clean TiN(100) surface, MoCl5 adsorbed on a full inhibitor layer of 1,3-dimethylimidazol-2-ylidene (bound by IMe → C5H7N2* + ½ H2; 3.4 per nm²), supercell area of 1.78 nm²; optB88-vdW//r2SCAN+rVV10 (remark: not checked against measurements); molecular E_ads, negative for exothermic adsorption: -4.16 eV